DFT results

Formula; Space group; Case; Functional; Remark; Result
Li3NbO4; P2/c; Ti_Nb defect, in the growth regime where the defect forms most readily; r2SCAN with HSE06 band edges; further charges may be stable; "charge-state 0 formation energy (EF at the VB maximum) 1.25 eV; charge-state -1 formation energy (EF at the VB maximum) 2.69 eV"
FeB-type MnB; -; -; r2SCAN with spin–orbit coupling; -; "magnetic anisotropy energy density 0.15 MJ/m³; magnetocrystalline energy 0.016 meV per magnetic atom; μ₀H_K 0.26 T; magnetic hardness parameter 0.30; BH_max limit 251 kJ/m³"
Co12Ge4C; P4/mmm; -; r2SCAN with spin–orbit coupling; -; "carbon orbital moment m_orb for S ∥ c 0.008 μ_B; orbital magnetic moment of carbon with spins along the a axis -0.006 μ_B"
AlSnSe; R-3m; -; HSE06 with spin–orbit coupling; -; "Seebeck tensor component Saa at room temperature without doping -8 uV/K; Seebeck tensor component Saa at 600 K without doping -15 uV/K; undoped c-axis Seebeck coefficient at room temperature -46 uV/K"
MgCuAgAu; P4/nmm; 197Au Mössbauer spectrum; r²SCAN; -; "Au quadrupole splitting -1.08 mm/s; Vzz at the Au nucleus -10.2 ×10²¹ V/m²; asymmetry parameter η of the Au EFG tensor 0.00"
Ag3WBr2Cl6; C2/m; -; r²SCAN; -; "T_Curie 169 K; spin-wave stiffness coefficient 1080 meV Å²; exchange stiffness A 1.5 pJ/m"
ZrAuZn4; P6/mmm; -; r²SCAN; -; "Vzz at the Au nucleus -21.2 ×10²¹ V/m²; asymmetry parameter η of the Au EFG tensor 0.00"
Cr2Ni3Pt3; Pmmm; -; r2SCAN with spin–orbit coupling; -; "magnetic anisotropy energy density 4.55 MJ/m³; magnetocrystalline energy 0.74 meV per magnetic atom; μ₀H_K 22 T; magnetic hardness parameter 4.66; BH_max limit 52 kJ/m³"
ordered K0.5Na0.5O2; P2/c; -; r²SCAN; -; me* 16.00 m0
Ba2SnS3F2; Pnma; p-type carriers; r2SCAN with spin–orbit coupling; -; "thermopower S with 1e+18 carriers/cm³ at room temperature 606 uV/K; thermopower S with 1e+19 carriers/cm³ at room temperature 410 uV/K; thermopower S with 1e+20 carriers/cm³ at room temperature 227 uV/K; thermopower S with 1e+21 carriers/cm³ at room temperature 79 uV/K"
CuRhSnS4; Imma; -; HSE06 with spin–orbit coupling; -; "Seebeck tensor component Saa at 900 K without doping -532 uV/K; b-axis Seebeck coefficient αb (undoped, T = 900 K) -619 uV/K; undoped c-axis Seebeck coefficient at 900 K -599 uV/K"
RhIr2Zn5; I4/mmm; 193Ir Mössbauer spectrum; r²SCAN; -; "Ir quadrupole splitting 2.71 mm/s; Vzz at the Ir nucleus 17.5 ×10²¹ V/m²; asymmetry parameter η of the Ir EFG tensor 0.18"